Simulation summary

formula	case	functional	remark	thermochemical threshold at 0 K [eV]
the gas-phase dissociative ionization e⁻ + MoCp(OH)2 → Mo(OH)2⁺ + Cp + 2 e⁻	-	PBE0-D3(BJ)//ωB97X-D3(BJ)	not checked against measurements; a ground state's spin is unsure	10.45
dipolar dissociation (DD) channel e⁻ + HC3N → [CHCC]⁻ + N⁺ + e⁻ (gas phase)	parent molecule: cyanoacetylene	ωB97M-V//ωB97X-D3(BJ)	not checked against measurements; a ground state's spin is unsure	21.00
gas-phase dissociative electron attachment e⁻ + SiHMe(OEt) → SiMe(OEt)⁻ + H	-	PBE0-D3(BJ)//ωB97X-D3(BJ)	not checked against measurements	2.13
NH2⁻ formation from gaseous SiF(NH2)2 by electron-induced ion-pair dissociation, leaving SiF(NH2)⁺	-	ωB97M-V//ωB97X-D3(BJ)	not checked against measurements	11.03